Computed values

[r2SCAN+rVV10] InAs2Se6 [C2/c], (021) slab: surface energy σ = 0.19 J/m^2
[an independent-particle absorption spectrum (r2SCAN, shifted to HSE06's gap)] AgScHfO4 [Pnma] (remark: by direct transitions alone, 0.62 eV above the indirect gap): photon energy at which the absorption coefficient reaches 1 μm⁻¹ = 4.43 eV
[r2SCAN with independent particles and G0W0's gap, where absorption reaches 1 per μm] dysprosium(III) sulfide [R-3c] (remark: by direct transitions alone, 0.24 eV above the indirect gap): photon energy at which the absorption coefficient reaches 1 μm⁻¹ = 4.32 eV
[r2SCAN] Mg2Ta3In3Bi7 [P4/nmm]: net magnetic moment μ = 0.00 μB per atom
[r2SCAN] ordered Mg0.5Zn0.5Sc3Ti4N8 [Pmm2]: ρ_calc = 4.92 g/cm^3, energy above the lowest-energy combination of other phases = 30 meV per atom, atomisation energy per atom = 6.27 eV atom⁻¹, density of states at the Fermi energy = 0.29 per eV per atom
[perturbation theory (r2SCAN)] Ge2As2Se [Cmc2_1], temperature: 600, bands: hse06, carriers: electrons, doping: 19: electronic contribution to the dielectric constant as entered in AMSET = 12.1
[r2SCAN] RbKTiMoN4 [Pca2_1], (010) slab: surface energy σ = 1.19 J/m^2
[Meep, on r2SCAN] CaIrO3 [Cmcm]: wire-grid polarisation extinction ratio for 365 nm light = 10.5 dB, wire grid polarizer transmission (365 nm) = 77 %
[r2SCAN's bands fitted to HSE06's (with spin-orbit coupling)] ordered NaIn0.5Al0.5Sn2 [P2_1], temperature: 900, bands: hse06, carriers: electrons, doping: 19: band gap used in the calculation (HSE06 with spin-orbit coupling) = 0.59 eV
[r2SCAN, of the electrons alone, at long wavelengths] Y2MgHfO6 [P2_1/c]: optical birefringence = 0.056, refractive index n = 2.006
[phonons alone in r2SCAN, at 300 K] Zr2GaN [P6_3/mmc], spin-orbit: if heavy: resistivity due to electron-phonon scattering at room temperature = 29.10 uOhm cm, electronic mean free path ℓ at room temperature from r²SCAN, with any spin–orbit coupling correction included = 6.6 nm
[r2SCAN] CaLaCrO4F3 [Cc]: net magnetic moment μ = 0.00 μB per atom
[r2SCAN] Pr3HfAs2F7 [P-3]: ρ_calc = 7.06 g/cm^3, energy above the lowest-energy combination of other phases = 21 meV per atom
[r2SCAN, harmonic] cubic antiperovskite Li3SeF: highest frequency in the r²SCAN phonon dispersion = 593 1/cm, minimum r2SCAN phonon frequency at cell-doubling zone-boundary points (negative if imaginary) = 65 1/cm, upper edge divided by lower edge of the lowest-frequency gap in the r2SCAN phonon spectrum (set to 1 without a gap) = 1, octahedral tilt mode frequency (r2SCAN, negative if imaginary) = 65 1/cm
[r2SCAN] Li2MgGa [R-3m], (01-18) slab: WF = 3.67 eV
[r2SCAN+rVV10] Cs2SrCdBiAs [Pbam]: formation energy from the elements = -0.71 eV atom⁻¹